{"compound": "(101̄0)-oriented Nb₂V₃Al surface", "space_group": "P6₃/mmc, hexagonal", "system": "thickness t = 8.4 Å", "method": "r²SCAN", "DOS within ~0.2 eV of EF [states/eV per atom]": 1.142}